Simulation summary

Formula	Case	Theory	Remark	Result
amorphous In-Ga-O with In:Ga = 1:2	Ga atom (bonded to 4 O; 3.23 Å from the defect) at interstitial H (charge -1; as a hydroxyl; nearest metals Ga at 2.4 Å, Ga at 2.5 Å, Ga at 2.8 Å, In at 2.9 Å and In at 3.2 Å)	r2SCAN	not checked against measurements; a learned potential made the glass; metals trap two of the electrons, and in HSE06 such forms are almost never as stable as charge +1; includes a lasting rearrangement of the glass; without the cell's charged background, about 0.2 eV higher per unit of positive charge; with the core hole its sign may differ	initial-state Ga 1s core-level binding energy shift relative to the Ga average in the defect-free film -0.57 eV; defect-induced initial-state shift in the Ga 1s binding energy of the same atom 0.02 eV
the transition state for diffusion of F into the Si-terminated ZrSi2(021) surface	axes c < a < b, 1.6 F atoms/nm², between its most stable site up to 2.58 Å deep and that 2.58 to 5.16 Å deep	rev-vdW-DF2	the saddle leads to a state with a displaced host atom	maximum atomic displacement d_max in the host 0.79 Å; strain energy in the host matrix 1.84 eV
parallel-plate capacitor of wurtzite-type Al0.67Sc0.33N(0001) with both Pt(111) plates grounded	8 cation planes thick, ordered alloy with zigzag chains of the rarer cation, fcc Pt strained to fit the film, abrupt single-domain model, polarized from bottom to top, with one added N atom in the bottom electrode, one per 55 Å², neutral cell, planes counted from the interface that the polarization points away from	r2SCAN+rVV10	not checked against measurements	defect-induced Δ(E_band − EF) in cation plane 1 0.05 eV; defect-induced Δ(E_band − EF) in cation plane 2 0.14 eV; defect-induced Δ(E_band − EF) in cation plane 3 0.14 eV; defect-induced Δ(E_band − EF) in cation plane 4 0.10 eV; defect-induced Δ(E_band − EF) in cation plane 5 0.07 eV; defect-induced Δ(E_band − EF) in cation plane 6 0.04 eV
wurtzite GaN with Ca on 8.33% of the cation sites and Nb on 4.17% of the cation sites	stress-free, one quasi-random Ga42Ca4Nb2N48 cell	r2SCAN+rVV10	not checked against measurements	unit-cell edge length a 3.240 Å; c-axis length 5.221 Å